Calculated properties

Calculations on Ti-Si divacancy in TiSi (Pnma) with r2SCAN (remark: not checked against measurements; uses lower magnetic states in which it wasn't relaxed; the path runs obliquely to this direction) yield a migration volume (along c) of 1.2 Å³, a Vineyard attempt frequency (along c) of 25 THz and a magnitude of the saddle's imaginary frequency (along c) of 3.0 THz.
Calculations on interstitial Si (Siᵢ) in WSi₂ (tungsten disilicide) (No. 139) with r2SCAN (remark: not checked against measurements) yield a migration volume (along c) of 7.3 Å³, a Vineyard attempt frequency (along c) of 1.3 THz and a magnitude of the saddle's imaginary frequency (along c) of 3.4 THz.